Computed values

CsCeBeSe4 (P21/m); r2SCAN+rVV10; average Bader volume of Cs: 38.1 Å³; average Bader volume of Ce: 19.1 Å³; average Bader volume of Be: 2.4 Å³; average Bader volume of Se: 33.5 Å³